DFT results

According to HSE06, Mg3Zn2Sn (P4/mmm) has a density of states within about 0.2 eV of the Fermi level of 0.294 states/eV per atom.